formula  space group  theory  remark  ΔH_f [eV atom⁻¹]
Mg-Sc-Cu compound Mg2Sc2Cu3  No. 166  OFR2  doubtful: it includes the strain energy of another functional's geometry  -0.1
ordered Mg0.25Hg0.25Zn0.5Te  No. 121  PET-OMat-S+D3(BJ) (machine-learned potential)  -  -0.4
ordered Sc2As0.5Sb0.5Bi  No. 10  PET-MAD-S 1.6 (machine-learned potential)  -  -1.1
Al2GaB2Sb5  No. 160  DFT (LDA)  -  0.2
ordered Sr0.5Ca0.5Cu  No. 225  DFT-PBEsol  -  0.1
V2CoSi2  Immm  r2SCAN+rVV10  -  -0.5
Ag2MgSiTe4  No. 121  DFT-PBEsol  -  -0.2
Cu-In-Sn compound CuInSn  No. 216  PET-OMat-S (machine-learned potential)  -  0.0